Computed values

- HfFe2Ge2 (Pbcm): r²SCAN volume 14 Å^3/atom
- La4Co3O10 (I4/mmm): GGA-PBE maximum on-site magnetic moment 1.43 μB, μ<sub>0M</sub> 0.00 T, absolute DOS spin polarization at E<sub>F</sub> 0.0 %, energy advantage of parallel spin alignment over the best alternative arrangement -1 meV per magnetic atom
- Pr<sub>2</sub>Mg<sub>5</sub>Bi<sub>5</sub> (R-3m): r²SCAN ΔH<sub>f</sub> -0.6 eV atom⁻¹
- HfRuTe (F-43m): r²SCAN volume 20 Å^3/atom
- YbCrAs (P4/nmm): r²SCAN maximum on-site magnetic moment 3.52 μB, μ<sub>0M</sub> 0.00 T, absolute DOS spin polarization at E<sub>F</sub> 0.0 %, energy advantage of parallel spin alignment over the best alternative arrangement -569 meV per magnetic atom
- Li<sub>2</sub>Mn<sub>3</sub>SbO<sub>8</sub> (C2/m): r²SCAN+U ΔH<sub>f</sub> -2.0 eV atom⁻¹
- MnPtGe (P6<sub>3</sub>/mmc): r²SCAN density 11.48 g/cm^3, energy relative to competing phases 65 meV atom⁻¹, crystal binding energy relative to isolated atoms 4.70 eV atom⁻¹, DOS at E<sub>F</sub> 0.38 per eV per atom
- CsCaBi (P4/nmm): HSE06 with spin-orbit coupling calculated band gap E<sub>g</sub> 1.1 eV
- Sr<sub>3</sub>PbTe<sub>4</sub> (Pm-3m): DD-r²SCANH with spin-orbit coupling E<sub>g</sub>^dir − E<sub>g</sub> (DD-r2SCANH) 0.02 eV
- iron(III) oxide-hydroxide (P1): r²SCAN magnetic moment per atom 0.8 μ_B/atom
- lithium sulphate (I-42m): r²SCANh ΔH<sub>f</sub> -2.0 eV atom⁻¹; vs experiment: Li2SO4 (monoclinic, P21/c): formation enthalpy = -1436 kJ/mol
- TiNb<sub>2</sub>Ru<sub>3</sub>As<sub>3</sub> (Imm2): the learned potential PET-MAD, at its own relaxed structure and not DFT's MLFF-relaxed volume 17.44 Å^3/atom, MLFF formation energy at the MLFF-optimized geometry -0.637 eV atom⁻¹, distance to the convex hull for the structure optimised solely with a machine-learnt potential 27 meV atom⁻¹
- Ta<sub>12</sub>O<sub>7</sub> (Cmmm), NM calculation: GGA-PBE ΔH<sub>f</sub> -1.4 eV atom⁻¹
- chromium antimony triselenide (Pnma): GGA-PBE ΔH<sub>f</sub> -0.4 eV atom⁻¹
- Ca<sub>2</sub>C<sub>3</sub> (Cmce): r²SCAN magnetic moment per atom 0.0 μ_B/atom
- YNi<sub>2</sub>Zn (Pmma): r²SCAN volume 16 Å^3/atom